Simulation summary

amorphous InGaZnO$_{4}$ (a-InGaZnO$_{4}$), O atom (bonded to 2 In, 1 Ga and 1 Zn; 3.13 Å from the defect) at an O vacancy holding one H (charge +1; as H on metal; the missing O was bonded to 2 In and 1 Zn; nearest metals In at 2.0 Å, In at 2.2 Å, Zn at 2.6 Å, Ga at 3.4 Å and Ga at 3.6 Å) | LAK on r2SCAN geometries (remark: such values missed their lab check; a learned potential made the glass; includes a lasting rearrangement of the glass; the sign means little, as η is near 1) | ¹⁷O quadrupolar coupling constant C_Q 2.96 MHz